At the ωB97X-D3(BJ) level, the transition state of the gas-phase protolysis RuF5 + (CH3)3CNH2 → Ru((CH3)3CNH)F4 + HF (doublet path) (remark: spin-contaminated) shows a breaking Ru–F bond length of 2.19 Å, a MBO(Ru–F) for the breaking bond of 0.42, a breaking H–N bond length of 1.45 Å, a MBO(H–N) for the breaking bond of 0.25, an incipient Ru–N bond distance of 1.93 Å and a Mayer bond order of the developing ruthenium–nitrogen bond of 0.94. At the ωB97X-D3(BJ) level, the gas-phase metathesis of RuF5 with SiH3N(CH3)2 to form Ru(N(CH3)2)F4 and SiH3F shows a reacting Ru-F bond length in reactant 1 of 1.83 Å, a MBO of the reacting Ru–F bond in reactant 1 of 0.89, a Ru Hirshfeld charge (first reactant) of 1.02 e, a separation between the Si and N atoms of the second reactant's reacting bond of 1.72 Å, a Mayer bond order of the reacting Si-N bond in the second reactant of 1.11 and a q(Si) (Hirshfeld, second reactant) of 0.34 e.